DFT results

crystal; symmetry; functional; result
ScZr2NbC4; P-1; r2SCAN meta-GGA; "electronic DOS in a window of about ±0.4 eV centered on the Fermi energy 0.151 states/eV per atom; total energy with respect to the P2/m-ordered phase -4.685 meV/atom"
tetragonal TaMoCo5Pt; P4/mmm; MGGAC; net spin moment 0.28 μ_B/atom